Within r2SCAN+rVV10, Lu5In4 (P63/mcm) is found to have a Wulff shape elongation of 1, a flatness of the equilibrium crystal shape of 1.08, a fractional area of the dominant set of symmetry-equivalent faces on the Wulff polyhedron of 23 %, a surface energy weighted by Wulff facet area fractions of 1.35 J/m^2, a formation energy of a 5-nanometer particle of -0.236 eV atom⁻¹ and an equilibrium crystal shape (ECS) sphericity Ψ of 0.98.
strontium scandium oxide (Sr₃Sc₄O₉) (R3) was studied in PBEsol, at the ground state's structure, where its estimated depth of the Ce³⁺ 5d level below the conduction band edge equals 0.74 eV.
Within r2SCAN, the ordered Cd₀.₇₅Zn₀.₂₅Se(331) surface (P4̄3m) is found to have a specific surface energy of 0.49 J/m^2.
Within HSE06, calcium magnesium zinc oxide (CaMg₇Zn₅₆O₆₄) (Cm) is found to have a calculated band-gap energy of 2.82 eV.
The (114) surface plane of Ru-Ir compound Ru₃Ir₅ (I4̄m2) was studied in BEEF-vdW, on RPBE's structures, where its adsorption energy ΔE_H calculated with the BEEF-vdW functional equals -0.40 eV, its adsorption energy ΔE_S calculated with the BEEF-vdW functional equals -2.39 eV and its hydrogen adsorption energy minus sulfur adsorption energy with the BEEF-vdW functional equals 1.99 eV.
niobium sulfide (Nb₃S₂) (I4/mmm) was studied in rev-vdW-DF2, where its average volume per atom equals 17.1 Å3/atom.
copper cadmium sulfide (Cu₂CdS₂) (P3̄m1) was studied in HSE06, where its calculated band-gap energy equals 1.00 eV.
the Sr-Cu-In compound SrCuIn₄ (Cmcm) was studied in r2SCAN, where its bulk modulus B equals 50 GPa.
Aurivillius-phase strontium bismuth tantalate (Cmc2₁) was studied in r2SCAN, where its bulk modulus B equals 87 GPa.
Within r2SCAN, Y₄ScSi₂B₈ (P4/mbm) is found to have a density of 4.41 g cm⁻³, an energy above the lowest-energy combination of other phases of 4 meV per atom, a cohesion energy of 6.07 eV atom⁻¹ and a density of states at the Fermi level of 0.28 per eV per atom.
Within a fit to the RPA's screening (on r2SCAN's bands), silver cadmium gallium telluride (AgCdGaTe₃) (C222₁) is found to have a range-separation parameter of the model dielectric function of 1.15 Å⁻¹.
the AgPtAsS₂(130) surface (Cmc2₁) was studied in r2SCAN (remark: on (130), C next to Pt, H to S), where its r2SCAN final-state (FS) energy of CH₄ split into neighbouring adsorbates equals -0.24 eV.